According to ωB97M-V//ωB97X-D3(BJ), the gas-phase dissociative electron attachment e⁻ + SnH2(CO) → SnH(CO) + H⁻ (remark: not checked against measurements) has a 0 K thermochemical limit for the reaction of 1.82 eV.
At the transition-state theory on rev-vdW-DF2//r²SCAN+rVV10 level, the reaction O-H* + Hf(NMe2)4 → O-Hf(NMe2)3* + HNMe2 (Hf(NMe2)4 = tetrakis(dimethylamido)hafnium) on disordered RuO₂ layer on Ru(0001), with 3.8 OH per nm² (a model of ruthenium's native oxide) (1.57 nm² cell, gas at 10 Pa) (remark: this method missed its lab check on sticking probabilities; a structure isn't fully relaxed; includes a change of the surface's moments; includes a rearrangement of the surface; its electronic state is in doubt; one patch of a glass that a learned potential made) shows a common logarithm of the net per-site reaction rate in s⁻¹ at 150 °C, competition from other reactions ignored of 4.1, a common logarithm of the net per-site reaction rate in s⁻¹ at 250 °C, competition from other reactions ignored of 4.1, a common logarithm of the net per-site reaction rate in s⁻¹ at 350 °C, competition from other reactions ignored of 4.0 and a common logarithm of the net per-site reaction rate in s⁻¹ at 450 °C, competition from other reactions ignored of 4.0.
According to DFT-r2SCAN, a Ga atom (bonded to 4 O; 3.21 Å from the defect) at an O vacancy holding one H (charge +1; as H on metal; the missing O was bonded to 3 Ga; nearest metals Ga at 1.8 Å, Ga at 2.0 Å, Ga at 2.3 Å, Ga at 3.1 Å and Ga at 3.2 Å) in Ga₂O₃ in the amorphous state (remark: not checked against measurements; a learned potential made the glass; without the cell's charged background, about 0.2 eV higher per unit of positive charge; with the core hole its sign may differ) has an initial-state Ga 1s binding energy relative to the average for gallium in the defect-free film of 0.04 eV and an initial-state chemical shift of the Ga 1s XPS binding energy from the same atom's defect-free value of 0.03 eV.
According to r²SCAN + spin-orbit coupling + Boltzmann transport with a constant mean free path, Hf₃Cu₄Ge₂ (space group P-62m) (r2SCAN structure) (remark: not checked against measurements) has a [ρ(B) − ρ(0)]/ρ(0) (orbital, B ⊥ J, mean of three axes, Bλ = 100 T nm) of 2.1 %, a [ρ(B) − ρ(0)]/ρ(0) (orbital, B ⊥ J, mean of three axes, Bλ = 1000 T nm) of 61 %, a relative resistivity change from orbital motion in a longitudinal magnetic field, averaged over three axes at Bℓ = 100 T nm of 0.75 % and a relative resistivity change from orbital motion in a longitudinal magnetic field, averaged over three axes at Bℓ = 1000 T nm of 12 %.
At the r²SCAN-D4/SMD//B3LYP-D4 level, the aqueous cleavage of the Si-F bond of Si(SiH3)3-F (a cluster model of silicon after a halogen's etch) by water (helped by F⁻) (3 further explicit waters, etchant at 1 mol/L, associative path) (remark: this method missed its lab check; the change with temperature is unreliable) shows a common logarithm of the transition-state theory (TST) rate per bond per second in 1 molar etchant at 80 °C of 3.7.
At the DFT-PBEsol level, the band of the bend of OH bonded to Si (mixed with the Si-O stretch of OH bonded to Si; motion of the slab's own bonds; the higher in wavenumber of 2 such; one mode per cell) at the reacting site before the step O-H* + O-Hf(NEtMe)3* → (O)2Hf(NEtMe)2* + HNEtMe (earlier: Hf(NEtMe)4 binds at O-H and loses NEtMe as HNEtMe) on amorphous SiO₂ surface with 4.1 OH groups per nm² (1.5 nm² cell) (remark: not checked against measurements; one small patch, and a learned potential made the glass; rough, from few k-points) shows a sum of the two in-plane components of the infrared intensity per cell of 3.4 km/mol.
At the HSE06 on r²SCAN geometries level, an O atom (bonded to 1 In and 2 Ga at 1.90 to 2.20 Å) in amorphous In-Ga-Zn oxide (In:Ga:Zn = 1:4:1) (defect-free, quenched sample 1) (remark: such values missed their lab check; a learned potential made the glass) shows a ¹⁷O quadrupole coupling constant (C_Q) of 5.84 MHz.
At the r²SCAN-D4/SMD//B3LYP-D4 level, Si–Si bond cleavage in the silicon cluster model SiH₃-SiH₃ by H₂F₃⁻ in aqueous solution (3 further explicit waters, etchant at 1 mol/L, associative path) (remark: this method missed its lab check; the change with temperature is unreliable) shows a common logarithm of the transition-state theory (TST) rate per bond per second in 1 molar etchant at 80 °C of -1.2.
At the DFT-r2SCAN level, a Zn atom (bonded to 4 O; to 5 O without the defect; 3.23 Å from the defect) at interstitial H (charge -1; as a hydroxyl; nearest metals Zn at 2.4 Å, Zn at 2.5 Å, Zn at 2.5 Å, Zn at 2.5 Å and Zn at 2.6 Å) in amorphous ternary oxide containing indium and zinc in a mole ratio of 1 to 5 (remark: such values missed their lab check; a learned potential made the glass; it may ionize in a larger cell; metals trap two of the electrons, and in HSE06 such forms are almost never as stable as charge +1) shows a zinc-67 quadrupolar coupling C_Q of 32.5 MHz and a quadrupolar asymmetry parameter ηQ of 0.40.
At the transition-state theory on HSE06-D3(BJ)//r²SCAN+rVV10 level, the reaction O-H* + Ru(EtCp)2 → O-Ru(EtCp)* + EtCpH (Ru(EtCp)2 = bis(ethylcyclopentadienyl)ruthenium) at a full inhibitor layer of 3-hexyne (bound by hexyne + H* → C6H11*; 3.0 per nm²), less one molecule per cell, on hydroxylated m-ZrO₂(-111) with 4.5 bridging OH/nm² (1.33 nm² cell, gas at 10 Pa) (remark: not checked against measurements; the reference layer relaxed to a lower form; with estimated vibrations) shows an Arrhenius activation energy of the reaction from the adsorbed state at 250 °C of 2.17 eV, a decadic logarithm of the rate coefficient in s⁻¹ for reaction out of the adsorbed state at 250 °C of -8.4, a common logarithm of the rate coefficient for the reverse process (per second) at 250 °C of 12.7, a −kB d ln k_des/d(1/T) of the gaseous product at 250 °C of 0.91 eV, a log10 k_des (k_des in s⁻¹) for the gaseous product at 250 °C of 11.2 and a log10 of the probability of reaction per gas-surface collision at 250 °C of -21.5.
According to ωB97M-V//ωB97X-D3(BJ), the gas-phase dissociation InMePh⁺ → InMe + Ph⁺ (remark: not checked against measurements) has a reaction energy for dissociation at 0 K of 3.86 eV.
According to HISS, a near-interfacial H_i defect in the a-HfO₂/single-layer WS₂ heterostructure (0.4 Å into the monolayer WS2 from interface 2, bonded to 1 O at charge +1, bonded to 1 Hf at charge -1) (remark: one site in one model; one charge is only metastable; the same calculation in HSE06 missed its lab check) has an ε(+1/0) − E_VBM (monolayer WS₂) of 4.52 eV and an ε(+1/-1) − E_VBM (monolayer WS₂) of 2.79 eV.
At the r²SCAN + spin-orbit coupling level, Pd3Tl2S2 (space group R-3m) (r2SCAN structure) shows a Sharvin conductance per unit area through the (0001) plane of 0.285 ×10¹⁵ S/m², a Sharvin conductance per unit area through the (10-10) plane of 0.269 ×10¹⁵ S/m², a Sharvin conductance per unit area through the (11-20) plane of 0.269 ×10¹⁵ S/m² and a Sharvin conductance per unit area through the (10-11) plane of 0.264 ×10¹⁵ S/m².
According to HSE06 on r²SCAN geometries, R3m-phase InGaZnO₄ doped on the Zn site at W/(W + Zn) = 11.1 at.% (1.4×10²¹ W atoms/cm³) (crystal with Ga and Zn in separate layers, periodic array of neutral dopants, at the undoped r2SCAN lattice, site symmetry m, no spin-orbit coupling) (remark: not checked against measurements) has an EF relative to the CB edge (undoped host, rigid bands, equal number of added electrons) of 1.896 eV and a density of states at the Fermi energy for a rigid-band model of the pristine host with equal electron density of 3e+21 per eV per cm³.
At the RPBE level, a 3-atom Ir cluster on bare W-terminated WC(0001) (unreacted with the surface) (remark: the same calculation in r2SCAN+rVV10 missed its lab check) shows an energy of the heaped or upright form less the flat-lying form of 3.22 eV.
At the ωB97X-D3(BJ) level, gaseous SnMe3F (name: fluorotrimethyltin) shows a stockholder (Hirshfeld) charge on Sn of 0.61 e, a Hirshfeld group charge of each methyl ligand of -0.09 e and a stockholder (Hirshfeld) charge on F of -0.34 e.
At the RPBE//rev-vdW-DF2 level, platinum dialuminide(311) (space group Fm-3m) (outer planes as cut: Al/Pt/Al/Al at depths of 0.0/0.4/0.9/1.8 Å) (remark: not checked against measurements; the surface reconstructs far from this termination) shows a surface energy of 1.21 J/m2.
At the transition-state theory on optB88-vdW//r²SCAN+rVV10 level, tetrakis(dimethylamido)hafnium adsorbed on a full inhibitor layer of aniline (bound by aniline + OH* → C6H6N* + H2O; 3.9 per nm²) on OH-terminated amorphous Ta₂O₅ (4.7 OH nm⁻²) (1.27 nm² cell, gas at 10 Pa) (remark: not checked against measurements; one patch of a glass that a learned potential made; the slab has a lower form; with estimated vibrations) shows a base-10 logarithm of the equilibrium fractional coverage of the intact adsorbate at 250 °C, without reactions of -6.4.
According to ωB97X-D3(BJ), the first-order saddle point on the gas-phase ligand-exchange pathway from NbF₅ + SiH₂I₂ to NbF₄I + SiH₂FI (singlet path) has an imaginary frequency magnitude of 146 cm⁻¹ and a Hirshfeld partial charge summed over the first reactant's atoms of -0.04 e.
According to DFT-r2SCAN, the (111) CTB in elemental silicon (space group Fd-3m) (under 3% tensile strain along the plane's normal, counting the work against that constant stress) has an excess volume per unit fault area, ΔV/A of 0.011 angstrom.
According to r²SCAN+rVV10, an unsupported (100) nanosheet comprising 4 cationic layers of orthorhombic Pca21-HfO₂ (polar axis c, in-plane lattice relaxed, with areas as cut, bare) (remark: not checked against measurements; the film left that phase as it relaxed, and what it became depends on the search) has a lower principal in-plane strain from the bulk's lattice (positive if tensile) of -6.87 %, a higher principal in-plane strain from the bulk's lattice (positive if tensile) of 8.14 % and an energy gained by relaxing the in-plane lattice of 204.4 meV per cation.
At the rev-vdW-DF2//r²SCAN+rVV10 level, the reaction SiCl2(g) → SiCl2* (addition to dangling bonds; the Si atom bridges the two sites) at an atom of a step's edge and the lower terrace's nearest (bare C and bare Si) on H-covered 4H-SiC(0001) with bilayer steps, apart from the reacting sites (2.62 nm² cell) (remark: not checked against measurements) shows an energy of the product relative to the separated reactants of -3.77 eV.
At the PBEsol on r²SCAN+rVV10 geometries level, free-standing rs-MgO(110) (bulk space group Fm-3m, thickness of 10 cation layers) (2×2 cell, with 1 NH3 taken up on each face per 50 Å² cell) (remark: not checked against measurements) shows a surface energy (mean of both faces, relative to the crystal and free NH3 at 0 K) of 1.79 J/m2, an energy relative to the bulk rock salt (Fm-3m) phase and free NH3 at 0 K of 277.4 meV per cation and an integral adsorption energy per NH₃, starting from the uncovered film (negative for exothermic uptake) of -1.771 eV.
According to ωB97M-V//ωB97X-D3(BJ), the gas-phase dissociative ionization e⁻ + AcOEt → OAc⁺ (rearranged) + C2H5 + 2 e⁻ (parent molecule: ethyl acetate) has a 0 K thermochemical limit for the reaction of 11.43 eV.